Calculated properties

Task: estimate the r2SCAN on HSE06 geometries result for a hydrogen–calcium defect pair (H_i–Ca_Ga) in hexagonal GaN (charge +1, spin 1/2, about C1 symmetry, nucleus: Ga with 4 N at 1.91 to 1.98 Å, 1.98 Å from the atom with the most spin).
Answer: CQ(⁶⁹Ga) 18.9 MHz and spin density integrated over the atom's Voronoi cell -0.005 electrons

Task: estimate the HSE06 result for a sulfur–magnesium defect pair (S_O–Mg_Ga) in beta-Ga2O3 (charge 0, spin 1/2, on the O site with 3 Ga at a mean 1.91 Å and the Ga site with 6 O at a mean 2.00 Å, about C1 symmetry, nucleus: Ga with 5 O at 1.93 to 2.08 Å and 1 S at 2.33 Å, 2.33 Å from the atom with the most spin) (remark: this charge is never the stable one).
Answer: CQ(⁶⁹Ga) -5.61 MHz, ηQ 0.69, spin density integrated over the atom's Voronoi cell -0.002 electrons, atomic s spin population ρs (PAW sphere) -0.002 electrons and l = 1 component of the spin population in the atom's PAW sphere -0.004 electrons

Q: What does PBEsol on HSE06 geometries give for a lithium–gallium defect pair (Li_Mg–Ga_Mg) in rock-salt MgO (charge +1, spin 1/2, about Cs symmetry, nucleus: Ga with 6 O at 1.99 to 2.06 Å, part of the defect, 3.61 Å from the atom with the most spin) (remark: HSE06, which gave the structure, may spread the hole too far)?
A: The CQ(⁶⁹Ga) is -3.08 MHz and the spin density integrated over the atom's Voronoi cell is -0.001 electrons.

Q: What does DD-PBE0 on HSE06 geometries give for a gallium–fluorine defect pair (Ga_Hf–F_O) in ZrHfO4 [No. 7] (polar orthorhombic phase, Hf and Zr in alternate (001) planes, charge -1, spin 1/2, on the O site with 2 Hf and 1 Zr at a mean 2.11 Å, about C1 symmetry, nucleus: Ga with 3 O at 1.97 to 2.00 Å, part of the defect and with the most spin) (remark: this charge is never the stable one)?
A: The CQ(⁶⁹Ga) is 17.9 MHz and the spin density integrated over the atom's Voronoi cell is 0.496 electrons.

Q: What does DD-PBE0 on HSE06 geometries give for a lithium–hafnium defect pair (Li_Zn–Hf_In) in ZnGaInO4 [No. 10] (Ga and Zn ordered in rows, charge +1, spin 1/2, on the In site with 6 O at a mean 2.19 Å, about C1 symmetry, nucleus: Ga with 5 O at 1.86 to 2.11 Å, 1.97 Å from the atom with the most spin, the lower in isotropic coupling's size of 2 such)?
A: The CQ(⁶⁹Ga) is 22.7 MHz and the spin density integrated over the atom's Voronoi cell is -0.010 electrons.

Q: What does HSE06 give for a vacancy–gallium defect pair (V_O–Ga_Ti) in rutile TiO2 (charge 0, spin 1/2, about C1 symmetry, nucleus: Ga with 5 O at 1.83 to 1.95 Å, part of the defect, 7.3 Å from the atom with the most spin) (remark: the defect's images may have set the spin's place)?
A: The CQ(⁶⁹Ga) is 14.7 MHz, the ηQ is 0.53 and the spin density integrated over the atom's Voronoi cell is 0.000 electrons.